{"compound": "a-InGaZnO4 (cooling rate 3 K/ps)", "system": "Zn atom (with a share of the trapped electrons; neighbours O at 1.97, 1.99 and 2.17 Å; nearest metal Ga at 2.66 Å; 1.49 Å from the defect) at an O vacancy (charge 0; the missing O was bonded to 1 Ga and 2 Zn; nearest metals Zn at 1.5 Å, Ga at 1.7 Å, Zn at 1.9 Å, Zn at 3.2 Å and Zn at 3.5 Å)", "method": "HSE06 on r²SCAN geometries", "remark": "such values missed their lab check; a learned potential made the glass", "⁶⁷Zn C_Q [MHz]": 13.9, "electric-field-gradient (EFG) asymmetry η": 0.42}
{"compound": "amorphous indium gallium zinc oxide with an atomic ratio of In:Ga:Zn = 1:1:2", "system": "Zn atom (bonded to 4 O; 1.75 Å from the defect) at an O vacancy (charge +2; the missing O was bonded to 1 In, 1 Ga and 2 Zn; nearest metals Zn at 1.7 Å, In at 2.3 Å, Ga at 2.5 Å, Zn at 3.1 Å and Zn at 3.3 Å)", "method": "LAK on r²SCAN geometries", "remark": "such values missed their lab check; a learned potential made the glass; includes a lasting rearrangement of the glass; the sign means little, as η is near 1", "⁶⁷Zn C_Q [MHz]": -19.1}
{"compound": "amorphous gallium zinc oxide with an atomic Ga:Zn ratio of 1:2", "system": "Zn atom (bonded to 4 O; 3.37 Å from the defect) at interstitial H (charge +1; as a hydroxyl; nearest metals Zn at 2.5 Å, Zn at 2.5 Å, Zn at 2.5 Å, Zn at 2.9 Å and Ga at 2.9 Å)", "method": "LAK on r²SCAN geometries", "remark": "such values missed their lab check; a learned potential made the glass", "⁶⁷Zn C_Q [MHz]": -12.3}
{"compound": "amorphous indium zinc oxide with an atomic In:Zn ratio of 1:1", "system": "Zn atom (bonded to 4 O; 3.04 Å from the defect) at an O vacancy holding two H (charge 0; as two H on metals; the missing O was bonded to 4 In; nearest metals In at 2.1 Å, In at 2.2 Å, In at 2.2 Å, In at 2.3 Å and Zn at 3.5 Å)", "method": "LAK on r²SCAN geometries", "remark": "such values missed their lab check; a learned potential made the glass", "⁶⁷Zn C_Q [MHz]": 24.5}
{"compound": "amorphous indium gallium zinc oxide with an atomic ratio of In:Ga:Zn = 1:3:6", "system": "Zn atom (bonded to 4 O; 3.37 Å from the defect) at interstitial H (charge +1; as a hydroxyl; nearest metals Ga at 2.4 Å, Zn at 2.4 Å, Zn at 2.6 Å, Ga at 3.2 Å and Zn at 3.4 Å)", "method": "LAK on r²SCAN geometries", "remark": "such values missed their lab check; a learned potential made the glass", "⁶⁷Zn C_Q [MHz]": 19.4}
{"compound": "amorphous indium gallium zinc oxide with an atomic ratio of In:Ga:Zn = 1:3:2", "system": "Zn atom (bonded to 5 O; 3.60 Å from the defect) at an O vacancy holding one H (charge -1; as H on metal; the missing O was bonded to 2 Ga and 1 Zn; nearest metals Zn at 1.2 Å, Ga at 1.8 Å, Ga at 2.2 Å, Zn at 3.1 Å and Zn at 3.6 Å)", "method": "LAK on r²SCAN geometries", "remark": "such values missed their lab check; a learned potential made the glass; metals trap two of the electrons, and in HSE06 such forms are almost never as stable as charge +1; includes a lasting rearrangement of the glass; the sign means little, as η is near 1", "⁶⁷Zn C_Q [MHz]": -14.0}
{"compound": "amorphous indium gallium zinc oxide with an atomic ratio of In:Ga:Zn = 2:1:2", "system": "Zn atom (bonded to 4 O; 3.86 Å from the defect) at an O vacancy (charge 0; the missing O was bonded to 3 In and 1 Ga; nearest metals Ga at 1.6 Å, In at 1.9 Å, In at 2.4 Å, In at 2.4 Å and Ga at 3.5 Å)", "method": "LAK on r²SCAN geometries", "remark": "such values missed their lab check; a learned potential made the glass", "⁶⁷Zn C_Q [MHz]": 11.6}
{"compound": "amorphous indium gallium zinc oxide with an atomic ratio of In:Ga:Zn = 2:2:1", "system": "Zn atom (bonded to 4 O; to 5 O without the defect; 2.41 Å from the defect) at interstitial H (charge -1; as a hydroxyl; nearest metals Zn at 2.3 Å, Zn at 2.4 Å, Ga at 2.7 Å, Zn at 2.7 Å and Ga at 2.7 Å)", "method": "DFT-r2SCAN", "remark": "such values missed their lab check; a learned potential made the glass; the structure isn't a minimum in HSE06; metals trap two of the electrons, and in HSE06 such forms are almost never as stable as charge +1", "⁶⁷Zn C_Q [MHz]": -23.7, "electric-field-gradient (EFG) asymmetry η": 0.79}
{"compound": "amorphous Ga-Zn oxide (Ga:Zn = 1:5)", "system": "Zn atom (bonded to 4 O; 3.77 Å from the defect) at interstitial H (charge -1; as a hydroxyl; nearest metals Zn at 2.5 Å, Zn at 2.5 Å, Zn at 2.6 Å, Zn at 2.6 Å and Zn at 3.1 Å)", "method": "HSE06 on r²SCAN geometries", "remark": "such values missed their lab check; a learned potential made the glass; metals trap two of the electrons, and in HSE06 such forms are almost never as stable as charge +1; includes a lasting rearrangement of the glass", "⁶⁷Zn C_Q [MHz]": 9.3}
{"compound": "amorphous indium gallium zinc oxide with an atomic ratio of In:Ga:Zn = 2:1:1", "system": "Zn atom (bonded to 4 O; 3.73 Å from the defect) at interstitial H (charge +1; as a hydroxyl; nearest metals In at 2.6 Å, In at 2.8 Å, Ga at 2.8 Å, In at 2.9 Å and Ga at 3.1 Å)", "method": "DFT-r2SCAN", "remark": "such values missed their lab check; a learned potential made the glass", "⁶⁷Zn C_Q [MHz]": -13.9, "electric-field-gradient (EFG) asymmetry η": 0.83}
{"compound": "amorphous indium zinc oxide with an atomic In:Zn ratio of 1:3", "system": "Zn atom (bonded to 4 O; 3.88 Å from the defect) (the lower in coupling of 2 such) at an O vacancy (charge 0; the missing O was bonded to 1 In and 3 Zn; nearest metals Zn at 1.4 Å, Zn at 1.8 Å, In at 2.0 Å, Zn at 2.5 Å and Zn at 3.1 Å)", "method": "DFT-r2SCAN", "remark": "such values missed their lab check; a learned potential made the glass; the structure isn't a minimum in HSE06", "⁶⁷Zn C_Q [MHz]": -22.1, "electric-field-gradient (EFG) asymmetry η": 0.56}
{"compound": "amorphous indium gallium zinc oxide with an atomic ratio of In:Ga:Zn = 1:1:4", "system": "Zn atom (bonded to 4 O; 2.85 Å from the defect) at an O vacancy holding one H (charge +1; as H on metal; the missing O was bonded to 1 Ga and 2 Zn; nearest metals Ga at 1.7 Å, Zn at 1.9 Å, Zn at 2.9 Å, Ga at 3.4 Å and Zn at 3.4 Å)", "method": "DFT-r2SCAN", "remark": "such values missed their lab check; a learned potential made the glass; the sign means little, as η is near 1", "⁶⁷Zn C_Q [MHz]": 38.1, "electric-field-gradient (EFG) asymmetry η": 0.92}